[r2SCAN+rVV10] Zr2N2Te [P-3m1]: total magnetic moment per atom = 0.00 μB per atom
[r2SCAN meta-GGA] BaPd2Si2 [P4/nmm]: total magnetic moment per atom = 0.00 μB per atom
[vdW-DF-cx] Hg2Cd [R3m]: total magnetic moment per atom = 0.00 μB per atom
[r2SCAN+rVV10] CrV2W3O17 [P1]: total magnetic moment per atom = 0.00 μB per atom
[r2SCANh] Sc31GaSe32S16 [C2/m]: total magnetic moment per atom = 0.00 μB per atom
[r2SCAN+rVV10] Cs3SbO4 [Pnma]: total magnetic moment per atom = 0.00 μB per atom
[r2SCAN0] Mg16SnSi7O32 [Cm]: total magnetic moment per atom = 0.00 μB per atom
[r2SCAN+rVV10] LiInSeS [P-3m1]: total magnetic moment per atom = 0.00 μB per atom
[r2SCAN meta-GGA] W5Ge3 [P4/mmm]: total magnetic moment per atom = 0.00 μB per atom
[r2SCAN meta-GGA] Dy3Ni13B2 [P6/mmm] (remark: 4f moments left out; the magnetic order is undecided): total magnetic moment per atom = 0.00 μB per atom
[r2SCAN meta-GGA] Y7In3N2 [Cmmm]: total magnetic moment per atom = 0.00 μB per atom
[r2SCAN+rVV10] Cd(OH)F [P212121]: total magnetic moment per atom = 0.00 μB per atom
[r2SCAN+rVV10] CdIr2Se4 [Fd-3m]: total magnetic moment per atom = 0.00 μB per atom
[r2SCAN meta-GGA] Ti2Be3Ga [P6_3/mmc] (remark: the magnetic order is undecided): total magnetic moment per atom = 0.41 μB per atom
[r2SCAN meta-GGA] AgAu2Zn2 [C2/m]: total magnetic moment per atom = 0.00 μB per atom
[r2SCAN meta-GGA] W2Re2AlSi7 [Imm2]: total magnetic moment per atom = 0.00 μB per atom
[r2SCAN meta-GGA] Mn2Co3Pd7 [P-3m1]: total magnetic moment per atom = 1.33 μB per atom
[r2SCAN meta-GGA] BaSc4GeN3 [Cmcm]: total magnetic moment per atom = 0.10 μB per atom
[r2SCAN+rVV10] CaMgSi2N4 [Pc]: total magnetic moment per atom = 0.00 μB per atom
[r2SCAN+rVV10] CsY21B28Cl14 [P-3]: total magnetic moment per atom = 0.00 μB per atom
[r2SCAN meta-GGA] TaAlC2 [P63/mmc]: total magnetic moment per atom = 0.00 μB per atom
[r2SCAN meta-GGA] FeTiN2 [R3m]: total magnetic moment per atom = 0.00 μB per atom
[r2SCAN meta-GGA] Co2ZnGe2 [P-3m1]: total magnetic moment per atom = 0.00 μB per atom
[r2SCAN meta-GGA] KTl3Cr2V2F12 [P-4m2]: total magnetic moment per atom = 0.00 μB per atom